Calculated properties

* hafnon (HfSiO₄), argon interstitial: DFT (r2SCAN) (remark: the guest may have taken a host atom's site) minimum Ar–Hf interatomic distance in charge state +2 2.49 angstrom
* (111)-oriented silicon in which every top surface atom carries one Cl atom, etch step (*Si)3SiCl + H2O(g) → (*Si)2SiCl(OH) + *SiH (H2O breaking the Si-Si back bond), 1.15 nm² cell: HSE06-D3(BJ)//r2SCAN+rVV10 (remark: r2SCAN+rVV10 missed its lab check on barriers) activation barrier relative to the adsorbed reactants 2.37 eV, E_TS (relative to separated reactants) 2.26 eV, activation energy of the reverse reaction 1.70 eV, E_a,overall (largest value of later-state energy minus earlier-state energy) 2.37 eV
* amorphous Ga-Zn oxide (Ga:Zn = 2:1), O atom (neighbours Ga at 1.83 Å (which has 4 O), Ga at 1.84 Å (5 O), Zn at 2.16 Å (6 O)), defect-free, quenched sample 1, 1 eV broadening, energy scale calibrated to ZnO's measured peak: r2SCAN with half a core hole (remark: not checked against measurements; a learned potential made the glass) O K-edge absorption cross section at the 1st of 2 peaks 1.07 Mb, O K-edge XAS intensity at the top of peak 2 of 2 (as a cross section) 0.94 Mb
* Si–O bond cleavage in Si(OH)F₂-OSi(OH)₃ (SiO₂ cluster model) by two HF molecules in aqueous solution, 3 further explicit waters, etchant at 1 mol/L, its parts already together, associative path: r2SCAN-D4/SMD//B3LYP-D4 (remark: this method missed its lab check) free energy of activation ΔG_act (25 °C, max. rise from reactants or any prior minimum) 26.0 kJ mol⁻¹, log10 k (Eyring, per bond, k in s⁻¹, 25 °C, 1 M preassociated etchant) 8.2
* bare rutile TiO2(110), ordered monolayer of the thiol C11H24OS (R-SH → RS* + H*, R = 11-hydroxyundecyl, H* on a surface anion), 2.61 molecules per nm², 1 per cell: r2SCAN+rVV10 on rev-vdW-DF2 geometries (remark: this kind of calculation missed its lab check; sensitive to the slab's thickness; such changes were mostly too negative) work function change upon coating (vacuum level shift, no band bending) -1.31 eV
* gas-phase abstraction Mo((CH3)3CN)2(N(CH3)2)2 + CH3 → Mo((CH3)3CN)2(CH3NCH2)(N(CH3)2) + CH4: r2SCAN-D4//ωB97X-D3(BJ) (remark: the same calculation in ωB97M-V missed its lab check on activation energies) enthalpy of activation at 298 K (doublet pathway, from separated reactants) 13.1 kJ mol⁻¹
* unsupported 6-cation-layer ZrO₂ (001) slab cleaved from the antipolar Pbca phase, indexed on a 10.1 × 5.3 × 5.1 Å cell, with 5 H2O taken up on each face per 53 Å² cell: LDA on r2SCAN+rVV10 geometries (remark: the same calculation in r2SCAN+rVV10 missed its lab check; the bare film is only metastable) mean H₂O uptake energy per molecule, relative to the adsorbate-free film (negative if downhill) -1.859 eV
* Ni solute at the Σ17 (530)[001] symmetrical tilt GB in bcc Mo, most stable site, one solute atom per 0.87 nm²: DFT (r2SCAN) nearest Mo neighbour distance from the Ni solute 2.43 angstrom, Bader partial charge of the Ni impurity atom -0.64 e, Voronoi volume V_V of solute Ni 15.2 Å^3